Computed values

compound	space group	method	remark	enthalpy of mixing ΔH_mix from the R-3m end members YbOCl and LuOCl [meV atom⁻¹]
monoclinic YbLu₃O₄Cl₄	Pm, No. 6	MACE-MPA-0 (machine-learned potential)	doubtful: it includes the strain energy of another functional's geometry	-38.61
monoclinic YbLuO₂Cl₂	P2/m, No. 10	HSE06+D3(BJ)	doubtful: it includes the strain energy of another functional's geometry	-0.028